First-principles data

formula	space group	functional	result
monoclinic ZrWO5	No. 14	r²SCAN+rVV10	formation energy -2.92 eV/atom
rhombohedral CoPtGa2Te6	No. 146	r²SCAN+rVV10	theoretical band gap 0.00 eV